Simulation summary

[r2SCAN+rVV10] hexagonal Mg5SiP2 (space group P63/mmc, No. 194): density = 2.08 g/cm³, energy above competing phases = 228 meV/atom, cohesive energy = 2.98 eV/atom
[r2SCAN+rVV10] orthorhombic lanthanum iridium sulfide LaIrS3 (space group Pnma, No. 62): density = 7.31 g/cm³, energy above competing phases = 7 meV/atom, cohesive energy = 5.73 eV/atom
[DFT-r2SCAN] trigonal MgB4N4 (space group P-3m1, No. 164): density = 3.43 g/cm³, energy above competing phases = 331 meV/atom, cohesive energy = 5.97 eV/atom
[r2SCAN+U] tetragonal KCr2OF5 (space group P4/mmm, No. 123): density = 3.63 g/cm³
[DFT-r2SCAN] monoclinic Sr4Y4Mn2Fe2GaZr3O24 (space group Cc, No. 9): density = 5.64 g/cm³, cohesive energy = 6.26 eV/atom
[r2SCAN+rVV10] monoclinic sodium cadmium sulfide Na2Cd3S6 (space group C2, No. 5): density = 3.74 g/cm³, energy above competing phases = 77 meV/atom, cohesive energy = 2.98 eV/atom
[r2SCAN+rVV10] Ba3Mn2As2Te2 (space group I4/mmm): density = 5.85 g/cm³, energy above competing phases = 65 meV/atom, cohesive energy = 4.18 eV/atom
[r2SCAN+U] monoclinic nickel scandium oxide Ni2Sc2O5 (space group C2, No. 5): density = 4.85 g/cm³, energy above competing phases = 126 meV/atom
[DFT-r2SCAN] HfZnSi2 (space group C2/m): density = 7.88 g/cm³, energy above competing phases = 31 meV/atom, cohesive energy = 4.69 eV/atom, states at Fermi level = 0.22 per eV per atom
[DFT-r2SCAN] monoclinic barium ruthenium phosphide Ba3Ru2P4 (space group C2/c, No. 15): density = 5.19 g/cm³, energy above competing phases = 47 meV/atom, cohesive energy = 4.69 eV/atom, states at Fermi level = 0.25 per eV per atom
[DFT-r2SCAN] pyrite-type RuTe2: density = 8.85 g/cm³, energy above competing phases = 11 meV/atom, cohesive energy = 4.00 eV/atom; vs experiment: density 9.066 g/cm³ (pyrite)
[DFT-r2SCAN] monoclinic calcium gold indium oxide CaAuInO4 (space group C2/c, No. 15): density = 6.47 g/cm³, cohesive energy = 4.31 eV/atom
[r2SCAN+rVV10] monoclinic CuNbO3(CO2) (space group P21, No. 4): density = 3.72 g/cm³, energy above competing phases = 151 meV/atom, cohesive energy = 5.87 eV/atom
[DFT-r2SCAN] tetragonal intermetallic HfTiWAu (space group P4/nmm, No. 129): density = 14.52 g/cm³, cohesive energy = 5.76 eV/atom, states at Fermi level = 0.857 per eV per atom
[DFT-r2SCAN] orthorhombic gallium niobium tungsten oxide GaNbWO6 (space group Cmmm, No. 65): density = 7.49 g/cm³, energy above competing phases = 48 meV/atom, cohesive energy = 6.17 eV/atom
[DFT-r2SCAN] triclinic Cu3SiO3 (space group P1, No. 1): density = 4.91 g/cm³, energy above competing phases = 89 meV/atom, cohesive energy = 4.98 eV/atom, states at Fermi level = 0.12 per eV per atom
[DFT-r2SCAN] orthorhombic intermetallic NaTiHg (space group Cmcm, No. 63): density = 6.91 g/cm³, energy above competing phases = 183 meV/atom, cohesive energy = 2.08 eV/atom, states at Fermi level = 0.47 per eV per atom
[r2SCAN+rVV10] monoclinic Sc2SbTe3 (space group Cm, No. 8): density = 5.49 g/cm³, energy above competing phases = 25 meV/atom, cohesive energy = 4.30 eV/atom, states at Fermi level = 0.07 per eV per atom
[DFT-r2SCAN] hexagonal zinc indium hafnium nitride ZnInHfN3 (space group P63mc, No. 186): density = 8.42 g/cm³, energy above competing phases = 60 meV/atom, cohesive energy = 4.86 eV/atom
[DFT-r2SCAN] hexagonal manganese ruthenium gallium germanide Mn3Ru3GaGe (space group P-6m2, No. 187): density = 9.07 g/cm³, cohesive energy = 4.53 eV/atom, states at Fermi level = 0.468 per eV per atom
[DFT-r2SCAN] LiTaNb2N4 (space group Pbcn): density = 8.82 g/cm³, energy above competing phases = -40 meV/atom, cohesive energy = 6.58 eV/atom
[r2SCAN+U] triclinic copper iron aluminum oxide Cu2FeAlO5 (space group P-1, No. 2): density = 5.17 g/cm³, energy above competing phases = 53 meV/atom
[DFT-r2SCAN] Rh3PtAl4 (space group P4/mmm): density = 9.39 g/cm³, energy above competing phases = 40 meV/atom, cohesive energy = 5.66 eV/atom, states at Fermi level = 0.28 per eV per atom
[DFT-r2SCAN] monoclinic scandium molybdenum nitride ScMo2N3 (space group C2/m, No. 12): density = 7.07 g/cm³, energy above competing phases = -21 meV/atom, cohesive energy = 6.06 eV/atom, states at Fermi level = 0.15 per eV per atom
[r2SCAN+rVV10] orthorhombic magnesium beryllium selenide MgBeSe2 (space group Pmn21, No. 31): density = 4.24 g/cm³, energy above competing phases = 27 meV/atom, cohesive energy = 3.96 eV/atom
[r2SCAN+rVV10] orthorhombic hafnium ruthenium selenide HfRu2Se6 (space group Pmn21, No. 31): density = 7.74 g/cm³, energy above competing phases = 90 meV/atom, cohesive energy = 4.82 eV/atom
[r2SCAN+rVV10] CrNb2Se4 (space group P-3m1): density = 6.69 g/cm³, energy above competing phases = 96 meV/atom, cohesive energy = 4.91 eV/atom, states at Fermi level = 0.36 per eV per atom
[DFT-r2SCAN] tetragonal vanadium carbide V8C7 (space group I41/amd, No. 141), treated as non-magnetic: density = 5.75 g/cm³, cohesive energy = 6.64 eV/atom, states at Fermi level = 0.546 per eV per atom; vs experiment: V8C7 (cubic, P4332): density 5480 kg/m³, or 5.48 g/cm³
[DFT-r2SCAN] orthorhombic ordered Cd0.4Zn0.6O (space group Cmc21, No. 36): density = 6.63 g/cm³, energy above competing phases = 27 meV/atom, cohesive energy = 3.53 eV/atom
[r2SCAN+U+rVV10] monoclinic tin vanadium fluoride SnVF4 (space group P21/c, No. 14): density = 4.75 g/cm³, energy above competing phases = 51 meV/atom, states at Fermi level = 0.12 per eV per atom
[r2SCAN+rVV10] triclinic cobalt tantalum sulfide CoTa2S6 (space group P-1, No. 2): density = 5.79 g/cm³, energy above competing phases = 55 meV/atom, cohesive energy = 5.38 eV/atom, states at Fermi level = 0.07 per eV per atom
[DFT-r2SCAN] Fe2CuGe (space group P4/mmm): density = 8.35 g/cm³, energy above competing phases = 17 meV/atom, cohesive energy = 4.31 eV/atom, states at Fermi level = 0.39 per eV per atom